Simulation summary

Compound & Symmetry & Case & Functional & Remark & Result \\
\hline
Sr3Zn2In2 & C2/m & - & r2SCAN & - & C46 0.7 GPa \\
rhombohedral CsNpGe₂Br₈ & R3̄ & - & r2SCAN+rVV10 & - & heat of formation -1.23 eV/atom \\
orthorhombic FrZnCrF₆ & Imma & - & r2SCAN+U & - & average Bader volume of Fr 40.3 Å³; average Bader volume of Zn 8.4 Å³; average Bader volume of Cr 7.4 Å³; average Bader volume of F 14.0 Å³ \\
cubic WCr₄Ga & F4̄3m & - & r2SCAN & metallic, and in good metals electrons carry most of the heat & ratio of bulk to shear moduli (K/G) 2.32; longitudinal acoustic velocity 6.25 km s⁻¹; shear sound velocity 3.27 km s⁻¹; vm 3.66 km s⁻¹; Debye temperature 468 K; κph,min 1.3 W m⁻¹ K⁻¹ \\
AcMnAsO6 & P312 & - & r2SCAN+U & - & magnetic moment 0.00 μB/atom \\
orthorhombic Y₃Ga₉Al₂ & Immm & - & r2SCAN & - & Y 4d PDOS per atom integrated over occupied states 2.2; DOS-weighted average of E − EF over occupied Y 4d states -2.77 eV; Ga 4s PDOS per atom integrated over occupied states 1.0; DOS-weighted average of E − EF over occupied Ga 4s states -7.09 eV; Ga 4p PDOS per atom integrated over occupied states 2.1; DOS-weighted average of E − EF over occupied Ga 4p states -4.06 eV \\
tetragonal SrPtSn₂Si & I4mm & - & r2SCAN & - & shear modulus of elasticity 36.4 GPa; Young modulus 94.6 GPa; ν 0.30; crystal density 7.78 g/cm3; hydrostatic bulk modulus 78.4 GPa; universal elastic anisotropy (AU) 0.09 \\
HfVZn4 & F-43m & - & r2SCAN & - & N(EF) 0.35 per eV per atom \\
rhombohedral Ga₂AlCrO₆ & R3 & - & r2SCAN+U & - & E_above_hull 20 meV atom⁻¹; crystal density 5.56 g/cm3 \\
Sr2Ag4GaSn3 & P-4m2 & - & r2SCAN & - & average Bader volume of Sr 20.6 Å³; average Bader volume of Ag 24.5 Å³; average Bader volume of Ga 22.0 Å³; average Bader volume of Sn 28.1 Å³ \\
monoclinic plutonyl sulfate (PuO₂(SO₄)) & P2₁/c & - & r2SCAN+U & - & E_above_hull 0.0 meV atom⁻¹; crystal density 4.71 g/cm3 \\
monoclinic Ca₂Ru₂B₂C & C2/m & - & r2SCAN & - & bare intraband plasma frequency ħω_p 3.19 eV; minimum unscreened ħω_p over polarizations 1.65 eV; energy of the lowest plasmon mode 12.78 eV; absorptance averaged over the solar spectrum in the opaque limit 56 %; luminous transmittance of a 10 nm thick film 35 %; spectral extent of optical hyperbolicity 0.00 eV \\
inverse spinel nickel gallate & Imma & - & r2SCAN+U & - & me* along a 0.27 m_0; conduction-band effective mass along c 0.28 m_0; electron effective mass along the b axis 0.31 m_0 \\
monoclinic Ag₂Hf(BO₃)₂ & C2/m & - & r2SCAN & - & effective mass of electrons 0.44 m_0 \\
monoclinic FeV₃O₈ & C2 & - & r2SCAN+U & - & magnetic moment 0.25 μB/atom \\
monoclinic Rb₃K₂PuO₆ & C2/m & - & r2SCAN+U & - & average Rb Bader charge 0.83 e; average K Bader charge 0.83 e; average Pu Bader charge 2.70 e; average O Bader charge -1.14 e \\
ScHfAg & Cmcm & - & r2SCAN & - & shear modulus of elasticity 35.4 GPa; Young modulus 94.0 GPa; ν 0.33; crystal density 8.87 g/cm3; hydrostatic bulk modulus 90.9 GPa; universal elastic anisotropy (AU) 0.64 \\
rhombohedral Ba₄Rh₃NbO₁₂ & R3̄m & - & HSE06 & - & calculated VBM–CBM gap 1.02 eV \\
triclinic Na₂TiV₂Se₆ & P1̄ & - & HSE06 & - & calculated minimum direct band gap 0.67 eV \\
orthorhombic Na₂AuSb & Cmcm & - & r2SCAN+rVV10 & - & effective hole mass along the crystallographic c axis 0.14 m_0; m*h,a 0.95 m_0; effective hole mass parallel to b 1.2 m_0 \\
monoclinic Cs₂NaTl₃I₆ & C2/m & - & r2SCAN+rVV10 & - & Cs 5p PDOS per atom integrated over occupied states 6.0; centroid of the occupied Cs 5p PDOS (E_VBM = 0) -7.39 eV; Tl 6s PDOS per atom integrated over occupied states 2.0; centroid of the occupied Tl 6s PDOS (E_VBM = 0) -3.80 eV; Tl 6p PDOS per atom integrated over occupied states 0.9; I 5p PDOS per atom integrated over occupied states 5.5 \\
Y3AgAu2In3 & P-62m & - & r2SCAN & - & incompressibility 88 GPa \\
orthorhombic La₅RuSi₂ & Pbam & - & r2SCAN & - & average Bader volume of La 25.5 Å³; average Bader volume of Ru 31.5 Å³; average Bader volume of Si 34.8 Å³ \\
SrAgBi & P63/mmc & - & r2SCAN+rVV10 & - & nearest-neighbour Ag–Bi distance 2.82 Å; nearest-neighbour Sr–Ag distance 3.54 Å \\
C7H13CoN12 & P-1 & - & r2SCAN+rVV10 shifted to the HSE06 gap & - & static index of refraction (electronic only) 1.87; electronic dielectric constant 3.49; refractive index at 589 nm 1.93; Δn(λ → ∞) 0.248; birefringence at 589 nm 0.294; constringence 19 \\
monoclinic mercurous sulfate (Hg₂SO₄) & P2/c & - & r2SCAN+rVV10 & - & electron density-of-states effective mass 0.44 m_0; CB effective density of states at 300 K 7.3e+18 cm⁻³; energy offset of the second conduction band from the first 1.25 eV; hole eff. mass 0.55 m_0; density of states effective mass of holes 0.61 m_0; effective valence band density of states (300 K) 1.2e+19 cm⁻³ \\
tetragonal Sc₂MgAg & P4/mmm & - & r2SCAN & - & ε2^inter(3 eV) 8.3; ε2^inter(5 eV) 7.0 \\
tetragonal Zr₃Rh₂ & P4/mmm & - & r2SCAN & - & C11 215 GPa; C12 130 GPa; C13 112 GPa; C33 192 GPa; C44 44.8 GPa; C66 43.1 GPa \\
tetragonal AgAu₇Sn₂Sb₂ & I4/mmm & - & r2SCAN & - & DOS at EF with SOC 0.37 per eV per atom \\
tetragonal Sc₅Al & P4/mmm & - & r2SCAN & - & principal component of the electric field gradient at the aluminum site -1.13 ×10²¹ V/m²; asymmetry parameter η of the Al EFG tensor 0.00; magnitude of the Al quadrupole coupling constant 3.99 MHz; highest Al NQR frequency 1.20 MHz \\
monoclinic Rh₃PdB₂ & C2/m & - & r2SCAN & - & reflectivity at 450 nm 49 %; reflectivity at 550 nm 57 %; reflectivity at 633 nm 62 %; reflectivity at 650 nm 63 % \\
rhombohedral KNa₂GdBr₆ & R3 & Gd-155 Mossbauer data & r2SCAN+rVV10 & - & Gd Mössbauer isomer shift with respect to a source in SmPd₃ 0.52 mm/s; quadrupole coupling eQV_zz at the Gd site -0.24 mm/s; principal component of the electric field gradient at the gadolinium site -0.55 ×10²¹ V/m²; asymmetry parameter η of the Gd EFG tensor 0.00 \\